Simulation summary

[PET-MAD-S 1.6 (machine-learned potential)] RbCuTiN₂ [P-4m2, tetragonal], +3% uniaxial strain along [100]: energy relative to the unstrained structure = 4.912 meV per atom, applied uniaxial stress (σ > 0 for tension) = 3.368 GPa
[GGA-PBE] Tm2Mn12P7 [P-6] (remark: 4f levels left out): theoretical band gap on the k-point mesh, which may exceed the true gap (0 if below 0.1 eV) = 0.00 eV